First-principles data

Calculations on the sublimation 1/2 Hf2(C6H18N4Si)2(NMe2)4(s) → HfC10H30N6Si(g) (C6H18N4Si has SMILES CN(C)[Si]([N-2])(N(C)C)N(C)C) (P21/c phase, molecular solid, 2 formula units in each primitive cell) with rev-vdW-DF2 (remark: this method missed its lab check on differences between like compounds; probably too high, as the crystal has no thermal expansion or disorder) yield a ΔS_subl (T = 298 K, P = 1 bar) of 280 J/(mol K).
With r2SCAN+rVV10//rev-vdW-DF2, we obtain for MoOI4* on tetragonal MoSi2(110) (Mo/Si termination) (remark: the same calculation in rev-vdW-DF2 missed its lab check on binding energies) a free energy of adsorption with harmonic vibrational contributions at 200 °C and 10 Pa of -5.26 eV, a free energy of adsorption with harmonic vibrational contributions at 300 °C and 10 Pa of -4.95 eV and a free energy of adsorption with harmonic vibrational contributions at 400 °C and 10 Pa of -4.64 eV.
With r2SCAN+rVV10, we obtain for adsorbed C2H6 on alpha-cristobalite SiO2(101), 4.9 single SiOH/nm² (not dissociated, surface concentration 0.61E14 cm-2) (remark: this method missed its lab check) an adsorbate binding energy E_b (more negative = stronger binding) of -0.25 eV.
With HSE06 on r2SCAN geometries, we obtain for the perfect basal screw dislocation in ZnO [P63mc] (Burgers vector 1/3⟨11-20⟩, line along ⟨11-20⟩, core structure: shuffle set, in the middle of a six-membered ring, dipole array with cores 16 Å apart) (remark: not checked against measurements) an E_core + E_el per unit length of dislocation of 0.618 eV/Å.